reaction SiH3N(CH3)2* → N(CH3)2* + SiH3* on the Ni/Si termination of NiSi(111) precovered by CH2CHCH2 at 1.7 per nm², 1.16 nm² cell by harmonic transition-state theory on rev-vdW-DF2 (remark: this method missed its lab check on clean surfaces' barriers; an adsorbed state may be short-lived; may be too fast, as any rise to the separated fragments isn't counted) -> log10 k_fwd (s⁻¹) at 200 °C 11.2, log10 k_fwd (s⁻¹) at 300 °C 11.5, log10 k_fwd (s⁻¹) at 400 °C 11.8
Langmuir–Hinshelwood step CH3OH* + Br* → CH3O* + HBr* on the (321) surface of Mo precovered with 6.3 Br per nm², 1.11 nm² cell by harmonic transition-state theory on rev-vdW-DF2 (remark: this method missed its lab check on clean surfaces' barriers) -> log10 of the forward reaction rate per site in s⁻¹ at unit coverages and 200 °C 5.2, log10 of the forward reaction rate per site in s⁻¹ at unit coverages and 300 °C 6.5, log10 of the forward reaction rate per site in s⁻¹ at unit coverages and 400 °C 7.4, log10(k_rev/s⁻¹) at 300 °C, per site at unit coverages 9.7
reaction Ir(MeCp)(cod)* → Ir(cyclo[C(CH2)CHCHCHCH])(cod)* + H* on Ir(111) precovered with 5.6 NH per nm², 1.61 nm² cell, cod: 1,5-cyclooctadiene by harmonic transition-state theory on rev-vdW-DF2 (remark: this method missed its lab check on clean surfaces' barriers; the layer has a lower arrangement that the search missed; the barrier may be too high, as the path starts above the reactants' lowest state; the search may have missed a lower arrangement of the layer; may be too fast, as any rise to the separated fragments isn't counted) -> log10 k_fwd (s⁻¹) at 200 °C 0.7, log10 k_fwd (s⁻¹) at 300 °C 2.8, log10 k_fwd (s⁻¹) at 400 °C 4.3
reaction Mo((CH3)3CN)2(N(CH3)2)2* → Mo((CH3)3CN)2(N(CH3)2)* + N(CH3)2* on Si-terminated tetragonal MoSi2(112) precovered with 4.8 H per nm², 1.65 nm² cell by harmonic transition-state theory on rev-vdW-DF2 (remark: this method missed its lab check on clean surfaces' barriers; may be too fast, as any rise to the separated fragments isn't counted) -> log10 k_fwd (s⁻¹) at 200 °C 10.2, log10 k_fwd (s⁻¹) at 300 °C 10.8, log10 k_fwd (s⁻¹) at 400 °C 11.2, common logarithm of the reaction probability per surface collision from the gas phase at 300 °C, layer blocking not included 0.0
reaction Ti(N(CH3)2)3(Cp)* → Ti(cyclo[CCHCHCHCH])(N(CH3)2)3* + H* on Si-terminated C54-TiSi2(111) precovered with 17.6 Ti per nm², 1.82 nm² cell by harmonic transition-state theory on r2SCAN+rVV10//rev-vdW-DF2 (remark: the same calculation in rev-vdW-DF2 missed its lab check on clean surfaces' barriers; the program warned about an electronic state; an adsorbed state may be short-lived; may be too fast, as any rise to the separated fragments isn't counted) -> log10 k_fwd (s⁻¹) at 200 °C 13.0, log10 k_fwd (s⁻¹) at 300 °C 13.1, log10 k_fwd (s⁻¹) at 400 °C 13.1
the reaction Rh(acac)(CO)2* → Rh(CO)2* + acac* on Rh(211) precovered with 5.6 Al per nm², 1.78 nm² cell, acac: acetylacetonate by harmonic transition-state theory on RPBE//rev-vdW-DF2 (remark: it may split as it lands; the barrier may be too high, as the path starts above the reactants' lowest state; may be too fast, as any rise to the separated fragments isn't counted; further bonds break past the saddle) -> log10 k_fwd (s⁻¹) at 200 °C 0.9, log10 k_fwd (s⁻¹) at 300 °C 3.3, log10 k_fwd (s⁻¹) at 400 °C 5.0
CH3CH2I(ads) → CH3CHI(ads) + H(ads) on Ru(0001) with 1.3 nm⁻² of preadsorbed 1,5-cyclooctadiene, 1.59 nm² cell, cod: 1,5-cyclooctadiene by harmonic transition-state theory on optB88-vdW//rev-vdW-DF2 (remark: the same calculation in rev-vdW-DF2 missed its lab check on clean surfaces' barriers; a lower path, on which other bonds change too, may exist; may be too fast, as any rise to the separated fragments isn't counted; a reactant or product has no intact minimum; further bonds break past the saddle) -> log10 k_fwd (s⁻¹) at 200 °C 3.5, log10 k_fwd (s⁻¹) at 300 °C 5.1, log10 k_fwd (s⁻¹) at 400 °C 6.2
the reaction Al(C2H5)(Cp)* → Al(C2H5)* + (Cp)* on Al-terminated NiAl(100) by harmonic transition-state theory on rev-vdW-DF2 (remark: this method missed its lab check on barriers; an adsorbate's ring lies on the surface, and has nearly left its metal) -> log10 k_fwd (s⁻¹) at 200 °C 9.3, log10 k_fwd (s⁻¹) at 300 °C 10.0, log10 k_fwd (s⁻¹) at 400 °C 10.6
the reaction AlH2(N(CH3)3)* → AlH(N(CH3)3)* + H* on Al/Ru-terminated RuAl(110) by harmonic transition-state theory on optB88-vdW//rev-vdW-DF2 (remark: the same calculation in rev-vdW-DF2 missed its lab check on barriers) -> log10 k_fwd (s⁻¹) at 200 °C 13.0, log10 k_fwd (s⁻¹) at 300 °C 13.1, log10 k_fwd (s⁻¹) at 400 °C 13.1, log10(k_rev/s⁻¹) at 300 °C, per site at unit coverages 12.8
the reaction AlFI* → AlF* + I* on Al-terminated Ni2Al3(10-11) by harmonic transition-state theory on RPBE//rev-vdW-DF2 -> log10 k_fwd (s⁻¹) at 200 °C 6.5, log10 k_fwd (s⁻¹) at 300 °C 7.5, log10 k_fwd (s⁻¹) at 400 °C 8.1, log10(k_rev/s⁻¹) at 300 °C, per site at unit coverages 1.8
the reaction AlI* → Al* + I* on Al/Co-terminated CoAl(110) precovered with 6.6 O per nm², 0.91 nm² cell by harmonic transition-state theory on r2SCAN+rVV10//rev-vdW-DF2 (remark: the same calculation in rev-vdW-DF2 missed its lab check on clean surfaces' barriers; the energy of spin polarization is rev-vdW-DF2's; the slab's lower magnetic state isn't used) -> log10 k_fwd (s⁻¹) at 200 °C 2.9, log10 k_fwd (s⁻¹) at 300 °C 4.6, log10 k_fwd (s⁻¹) at 400 °C 5.7, log10(k_rev/s⁻¹) at 300 °C, per site at unit coverages 7.6
reaction RhCl(CO)2* → RhCl(CO)* + CO* on Si-terminated MnP-type RhSi(011) (axes b < a < c) precovered with 7.6 CH3 per nm², 1.58 nm² cell by harmonic transition-state theory on optB88-vdW//rev-vdW-DF2 (remark: the same calculation in rev-vdW-DF2 missed its lab check on clean surfaces' barriers; the surface itself rearranges; the layer rearranges into a higher form than its reference, and a lower one may exist; the search may have missed a lower arrangement of the layer; the barrier may be far too high, as the top wasn't joined to the reactant; no saddle, as the path falls straight to the products; may be too fast, as any rise to the separated fragments isn't counted) -> log10 k_fwd (s⁻¹) at 200 °C 9.0, log10 k_fwd (s⁻¹) at 300 °C 9.8, log10 k_fwd (s⁻¹) at 400 °C 10.3